Computed values

| Formula | Case | Theory | Remark | Result |
|---|---|---|---|---|
| amorphous Ga$_2$O$_3$ | O atom (bonded to 3 Ga; 2.33 Å from the defect) at an O vacancy (charge +2; the missing O was bonded to 4 Ga; nearest metals Ga at 2.1 Å, Ga at 2.2 Å, Ga at 2.3 Å, Ga at 2.5 Å and Ga at 3.4 Å) | r2SCAN | such values missed their lab check; a learned potential made the glass | NQCC C_Q for ¹⁷O 7.61 MHz; electric field gradient asymmetry parameter 0.41 |
| amorphous oxide of In and Zn in the atomic ratio 1:3 | O atom (bonded to 1 In and 3 Zn; 3.04 Å from the defect) at an O vacancy with one H 3.0 Å away (charge -1; as H on metal; the missing O was bonded to 1 In and 3 Zn; the metals nearest to the vacant site are Zn at 1.4 Å, Zn at 1.5 Å, In at 2.1 Å, Zn at 2.5 Å and Zn at 3.2 Å) | LAK on r2SCAN geometries | such values missed their lab check; a learned potential made the glass; it may ionize in a larger cell; metals trap two of the electrons, and in HSE06 such forms are almost never as stable as charge +1 | NQCC C_Q for ¹⁷O 3.99 MHz |
| amorphous oxide of In and Zn in the atomic ratio 1:2 | O atom (bonded to 4 Zn; 3.05 Å from the defect) at an O vacancy with two H 4.1 and 4.2 Å away (charge 0; as two H on metals; the missing O was bonded to 4 In; the metals nearest to the vacant site are In at 2.3 Å, In at 2.6 Å, In at 2.6 Å, In at 2.8 Å and Zn at 3.0 Å) | LAK on r2SCAN geometries | such values missed their lab check; a learned potential made the glass | NQCC C_Q for ¹⁷O 2.64 MHz |
| amorphous oxide with a metal composition of In:Ga:Zn = 3:1:2 | O atom (bonded to 4 In; 2.96 Å from the defect) at an O vacancy with one H 3.3 Å away (charge -1; as H on metal; the missing O was bonded to 3 In and 1 Zn; the metals nearest to the vacant site are In at 1.7 Å, In at 2.1 Å, In at 2.5 Å, In at 2.7 Å and Zn at 3.7 Å) | LAK on r2SCAN geometries | such values missed their lab check; a learned potential made the glass; it may ionize in a larger cell; metals trap two of the electrons, and in HSE06 such forms are almost never as stable as charge +1 | NQCC C_Q for ¹⁷O 2.42 MHz |
| amorphous oxide of Ga and Zn in the atomic ratio 1:1 | O atom (bonded to 2 Ga and 1 Zn; 3.02 Å from the defect) at an O vacancy with one H 2.2 Å away (charge -1; as H on metal; the missing O was bonded to 2 Ga and 2 Zn; the metals nearest to the vacant site are Ga at 1.4 Å, Ga at 1.6 Å, Zn at 2.1 Å, Zn at 2.6 Å and Zn at 2.7 Å) | r2SCAN | such values missed their lab check; a learned potential made the glass; metals trap two of the electrons | NQCC C_Q for ¹⁷O 5.53 MHz; electric field gradient asymmetry parameter 0.47 |
| amorphous oxide of In and Ga in the atomic ratio 1:5 | O atom (bonded to 3 Ga; 3.20 Å from the defect) at an O vacancy with one H 3.0 Å away (charge -1; as H on metal; the missing O was bonded to 3 Ga; the metals nearest to the vacant site are Ga at 1.4 Å, Ga at 1.7 Å, Ga at 2.2 Å, Ga at 3.5 Å and Ga at 3.5 Å) | LAK on r2SCAN geometries | such values missed their lab check; a learned potential made the glass; metals trap two of the electrons, and in HSE06 such forms are almost never as stable as charge +1; includes a lasting rearrangement of the glass | NQCC C_Q for ¹⁷O 3.98 MHz |
| amorphous oxide with a metal composition of In:Ga:Zn = 2:1:2 | O atom (bonded to 1 In, 1 Ga and 1 Zn; 3.73 Å from the defect) at interstitial H (charge -1; as H on metal; nearest metals Zn at 1.7 Å, Zn at 1.8 Å, In at 3.0 Å, Ga at 3.0 Å and In at 3.2 Å) | HSE06 on r2SCAN geometries | such values missed their lab check; a learned potential made the glass; usually not the lowest form at this charge | NQCC C_Q for ¹⁷O 3.95 MHz |
| amorphous oxide of Ga and Zn in the atomic ratio 1:2 | O atom (bonded to 2 Ga and 1 Zn; to 1 Ga and 2 Zn without the defect; 3.90 Å from the defect) at an O vacancy (charge +2; the missing O was bonded to 1 Ga and 2 Zn; nearest metals Zn at 1.9 Å, Ga at 2.2 Å, Zn at 2.6 Å, Ga at 3.2 Å and Ga at 3.9 Å) | LAK on r2SCAN geometries | such values missed their lab check; a learned potential made the glass; includes a lasting rearrangement of the glass | NQCC C_Q for ¹⁷O 2.49 MHz |
| amorphous In$_2$O$_3$ | O atom (bonded to 3 In; 3.10 Å from the defect) at an O vacancy with one H 2.1 Å away (charge -1; as H on metal; the missing O was bonded to 3 In; the metals nearest to the vacant site are In at 1.6 Å, In at 1.8 Å, In at 2.1 Å, In at 3.6 Å and In at 3.8 Å) | HSE06 on r2SCAN geometries | such values missed their lab check; a learned potential made the glass; it may ionize in a larger cell; metals trap two of the electrons, and in HSE06 such forms are almost never as stable as charge +1 | NQCC C_Q for ¹⁷O 5.37 MHz |
| amorphous oxide with a metal composition of In:Ga:Zn = 2:3:1 | O atom (bonded to 1 In and 2 Ga; 2.71 Å from the defect) at interstitial H (charge -1; as a hydroxyl; nearest metals Ga at 2.3 Å, In at 2.7 Å, In at 2.8 Å, In at 3.1 Å and Ga at 3.2 Å) | r2SCAN | such values missed their lab check; a learned potential made the glass; it may ionize in a larger cell; metals trap two of the electrons, and in HSE06 such forms are almost never as stable as charge +1 | NQCC C_Q for ¹⁷O 6.02 MHz; electric field gradient asymmetry parameter 0.34 |
| amorphous oxide with a metal composition of In:Ga:Zn = 3:2:1 | O atom (bonded to 3 In and 1 Ga; 2.59 Å from the defect) at an O vacancy (charge +2; the missing O was bonded to 1 In, 2 Ga and 1 Zn; nearest metals In at 2.3 Å, Ga at 2.3 Å, Ga at 2.4 Å, Zn at 2.9 Å and Ga at 3.0 Å) | HSE06 on r2SCAN geometries | such values missed their lab check; a learned potential made the glass | NQCC C_Q for ¹⁷O -2.18 MHz |
| amorphous In-Zn oxide (In:Zn = 1:5) | O atom (bonded to 3 Zn; to 4 Zn without the defect; 3.76 Å from the defect) at an O vacancy holding one H (charge +1; as H on metal; the missing O was bonded to 1 In and 3 Zn; nearest metals In at 2.0 Å, Zn at 2.1 Å, Zn at 2.3 Å, Zn at 3.1 Å and Zn at 3.2 Å) | LAK on r2SCAN geometries | such values missed their lab check; a learned potential made the glass | NQCC C_Q for ¹⁷O 4.44 MHz |
| amorphous oxide of In and Zn in the atomic ratio 1:1 | O atom (bonded to 3 In and 1 Zn; 2.98 Å from the defect) at an O vacancy holding two H (charge 0; as two H on metals; the missing O was bonded to 3 In; nearest metals In at 1.9 Å, In at 2.3 Å, In at 2.4 Å, Zn at 3.2 Å and Zn at 3.3 Å) | LAK on r2SCAN geometries | such values missed their lab check; a learned potential made the glass; includes a lasting rearrangement of the glass | NQCC C_Q for ¹⁷O -2.32 MHz |
| amorphous oxide with a metal composition of In:Ga:Zn = 1:1:4 | O atom (bonded to 4 Zn; 3.97 Å from the defect) at interstitial H (charge -1; as a hydroxyl; nearest metals Zn at 2.5 Å, Zn at 2.5 Å, Zn at 2.5 Å, Zn at 2.8 Å and Ga at 3.2 Å) | LAK on r2SCAN geometries | such values missed their lab check; a learned potential made the glass; it may ionize in a larger cell; metals trap two of the electrons, and in HSE06 such forms are almost never as stable as charge +1 | NQCC C_Q for ¹⁷O 3.74 MHz |
| amorphous oxide with a metal composition of In:Ga:Zn = 10:1:1 | O atom (bonded to 4 In at 2.13 to 2.30 Å), defect-free, quenched sample 5 | r2SCAN | such values missed their lab check; a learned potential made the glass | NQCC C_Q for ¹⁷O -2.29 MHz; electric field gradient asymmetry parameter 0.16 |
| amorphous oxide with a metal composition of In:Ga:Zn = 3:1:1 | O atom (neighbours Ga at 2.08 Å (which has 4 O), In at 2.09 Å (5 O), In at 2.19 Å (6 O), In at 2.31 Å (6 O); 2.68 Å from the defect) at an O vacancy holding one H (charge +1; as H on metal; the missing O was bonded to 2 In and 1 Ga; nearest metals Ga at 1.8 Å, In at 2.1 Å, In at 2.6 Å, In at 3.2 Å and In at 3.7 Å) | LAK on r2SCAN geometries | such values missed their lab check; a learned potential made the glass | NQCC C_Q for ¹⁷O 1.15 MHz; electric field gradient asymmetry parameter 0.73 |
| amorphous oxide of In and Ga in the atomic ratio 3:1 | O atom (bonded to 3 In and 1 Ga; to 2 In and 1 Ga without the defect; 3.86 Å from the defect) at interstitial H (charge -1; as a hydroxyl; nearest metals In at 2.6 Å, In at 2.6 Å, In at 2.7 Å, In at 2.7 Å and In at 3.1 Å) | r2SCAN | such values missed their lab check; a learned potential made the glass; metals trap two of the electrons, and in HSE06 such forms are almost never as stable as charge +1; includes a lasting rearrangement of the glass | NQCC C_Q for ¹⁷O 3.60 MHz; electric field gradient asymmetry parameter 0.74 |
| amorphous oxide with a metal composition of In:Ga:Zn = 1:2:1 | O atom (bonded to 1 In, 1 Ga and 2 Zn; to 1 In, 1 Ga and 1 Zn without the defect; 2.92 Å from the defect) at an O vacancy holding two H (charge +2; as one H on metal and a hydroxyl; the missing O was bonded to 2 Ga and 1 Zn; nearest metals Ga at 1.6 Å, Zn at 2.7 Å, Ga at 2.8 Å, Ga at 2.8 Å and Ga at 3.1 Å) | r2SCAN | such values missed their lab check; a learned potential made the glass | NQCC C_Q for ¹⁷O -2.75 MHz; electric field gradient asymmetry parameter 0.36 |
| amorphous oxide with a metal composition of In:Ga:Zn = 4:1:1 | O atom (bonded to 2 In, 1 Ga and 1 Zn; 2.48 Å from the defect) at interstitial H (charge -1; as H on metal; nearest metals In at 1.8 Å, Zn at 2.0 Å, In at 2.6 Å, Ga at 3.0 Å and Ga at 3.2 Å) | r2SCAN | such values missed their lab check; a learned potential made the glass; usually not the lowest form at this charge | NQCC C_Q for ¹⁷O -3.15 MHz; electric field gradient asymmetry parameter 0.81 |
| amorphous oxide of In and Zn in the atomic ratio 2:1 | O atom (bonded to 4 In; 2.40 Å from the defect) at interstitial H (charge +1; as a hydroxyl; nearest metals Zn at 2.3 Å, In at 2.6 Å, In at 2.7 Å, In at 2.8 Å and In at 3.0 Å) | HSE06 on r2SCAN geometries | such values missed their lab check; a learned potential made the glass | NQCC C_Q for ¹⁷O 3.49 MHz |
| amorphous In-Ga-Zn oxide (In:Ga:Zn = 1:1:2) | O atom (bonded to 2 Ga and 1 Zn; 3.95 Å from the defect) at an O vacancy holding one H (charge +1; as H on metal; the missing O was bonded to 1 In, 1 Ga and 2 Zn; nearest metals Ga at 1.8 Å, Zn at 2.2 Å, In at 2.5 Å, Zn at 2.9 Å and Ga at 3.2 Å) | r2SCAN | such values missed their lab check; a learned potential made the glass | NQCC C_Q for ¹⁷O 3.87 MHz; electric field gradient asymmetry parameter 0.25 |
| amorphous Ga-Zn oxide (Ga:Zn = 1:5) | O atom (bonded to 4 Zn; 3.47 Å from the defect) at interstitial H (charge +1; as a hydroxyl; nearest metals Zn at 2.3 Å, Zn at 2.3 Å, Zn at 2.4 Å, Zn at 2.6 Å and Zn at 2.9 Å) | HSE06 on r2SCAN geometries | such values missed their lab check; a learned potential made the glass | NQCC C_Q for ¹⁷O -2.66 MHz |
| amorphous oxide of In and Zn in the atomic ratio 5:1 | O atom (neighbours In at 2.09 Å (which has 5 O), In at 2.12 Å (6 O), In at 2.20 Å (5 O), In at 2.39 Å (5 O); 2.7 Å from the defect) at interstitial H (charge -1; as H on metal; nearest metals In at 1.8 Å, In at 2.3 Å, In at 2.4 Å, In at 3.6 Å and In at 3.7 Å) | r2SCAN | such values missed their lab check; a learned potential made the glass; usually not the lowest form at this charge; includes a lasting rearrangement of the glass | NQCC C_Q for ¹⁷O -1.50 MHz; electric field gradient asymmetry parameter 0.78 |
| amorphous In-Ga-Zn oxide (In:Ga:Zn = 4:2:3) | O atom (bonded to 2 Ga and 2 Zn; to 1 In, 2 Ga and 1 Zn without the defect; 3.34 Å from the defect) at an O vacancy with one H 2.7 Å away (charge -1; as H on metal; the missing O was bonded to 1 In, 1 Ga and 1 Zn; the metals nearest to the vacant site are Zn at 1.8 Å, In at 1.8 Å, In at 2.8 Å, In at 2.9 Å and Ga at 3.1 Å) | HSE06 on r2SCAN geometries | such values missed their lab check; a learned potential made the glass; metals trap two of the electrons, and in HSE06 such forms are almost never as stable as charge +1 | NQCC C_Q for ¹⁷O -2.53 MHz |
| amorphous oxide of In and Ga in the atomic ratio 1:2 | O atom (bonded to 2 In and 1 Ga; 2.79 Å from the defect) at interstitial H (charge -1; as H on metal; nearest metals Ga at 1.6 Å, In at 1.9 Å, Ga at 2.9 Å, Ga at 3.3 Å and In at 3.6 Å) | LAK on r2SCAN geometries | such values missed their lab check; a learned potential made the glass; usually not the lowest form at this charge | NQCC C_Q for ¹⁷O 5.72 MHz |
| amorphous oxide of Ga and Zn in the atomic ratio 5:1 | O atom (neighbours Ga at 1.80 Å (which has 4 O), Ga at 1.80 Å (4 O); 2.58 Å from the defect) at an O vacancy with one H 2.9 Å away (charge -1; as H on metal; the missing O was bonded to 3 Ga; the metals nearest to the vacant site are Ga at 1.5 Å, Ga at 1.6 Å, Ga at 2.1 Å, Ga at 3.1 Å and Ga at 3.5 Å) | LAK on r2SCAN geometries | such values missed their lab check; a learned potential made the glass; metals trap two of the electrons | NQCC C_Q for ¹⁷O -6.38 MHz; electric field gradient asymmetry parameter 0.10 |
| amorphous oxide with a metal composition of In:Ga:Zn = 1:3:6 | O atom (bonded to 2 Ga and 1 Zn at 1.86 to 1.90 Å), defect-free, quenched sample 5 | HSE06 on r2SCAN geometries | such values missed their lab check; a learned potential made the glass | NQCC C_Q for ¹⁷O 4.96 MHz |
| amorphous oxide with a metal composition of In:Ga:Zn = 5:1:6 | O atom (bonded to 2 In and 1 Zn; to 3 In and 1 Zn without the defect; 3.02 Å from the defect) at interstitial H (charge +1; as a hydroxyl; nearest metals Zn at 2.2 Å, In at 2.5 Å, Zn at 2.5 Å, In at 2.5 Å and In at 2.6 Å) | HSE06 on r2SCAN geometries | such values missed their lab check; a learned potential made the glass | NQCC C_Q for ¹⁷O 3.31 MHz |
| amorphous In-Ga-Zn oxide (In:Ga:Zn = 1:4:1) | O atom (bonded to 2 In and 1 Ga; to 2 In and 2 Ga without the defect; 3.78 Å from the defect) at interstitial H (charge -1; as H on metal; nearest metals In at 1.8 Å, In at 3.0 Å, Ga at 3.1 Å, Ga at 3.2 Å and Ga at 3.2 Å) | HSE06 on r2SCAN geometries | such values missed their lab check; a learned potential made the glass; usually not the lowest form at this charge; includes a lasting rearrangement of the glass; the sign means little, as η is near 1 | NQCC C_Q for ¹⁷O 2.81 MHz |
| a-InGaZnO$_4$ obtained at a quenching rate of 3 K ps⁻¹ | O atom (bonded to 3 In and 1 Ga; 3.30 Å from the defect) at an O vacancy holding one H (charge +1; as H on metal; the missing O was bonded to 1 In, 1 Ga and 1 Zn; nearest metals Zn at 1.8 Å, In at 2.0 Å, Ga at 2.5 Å, Ga at 3.3 Å and In at 3.7 Å) | LAK on r2SCAN geometries | such values missed their lab check; a learned potential made the glass | NQCC C_Q for ¹⁷O 3.24 MHz |
| amorphous oxide with a metal composition of In:Ga:Zn = 2:1:3 | O atom (bonded to 1 In and 3 Zn; 2.50 Å from the defect) at interstitial H (charge -1; as a hydroxyl; nearest metals Zn at 2.3 Å, In at 2.5 Å, Zn at 2.6 Å, In at 2.8 Å and In at 2.8 Å) | r2SCAN | such values missed their lab check; a learned potential made the glass; it may ionize in a larger cell; metals trap two of the electrons, and in HSE06 such forms are almost never as stable as charge +1 | NQCC C_Q for ¹⁷O 2.59 MHz; electric field gradient asymmetry parameter 0.23 |
| amorphous In-Ga oxide (In:Ga = 1:1) | O atom (bonded to 3 In; 3.12 Å from the defect) at an O vacancy with one H 3.7 Å away (charge -1; as H on metal; the missing O was bonded to 1 In and 2 Ga; the metals nearest to the vacant site are In at 1.5 Å, In at 2.0 Å, In at 2.4 Å, In at 3.3 Å and Ga at 3.3 Å) | LAK on r2SCAN geometries | such values missed their lab check; a learned potential made the glass; it may ionize in a larger cell; metals trap two of the electrons, and in HSE06 such forms are almost never as stable as charge +1 | NQCC C_Q for ¹⁷O 5.50 MHz |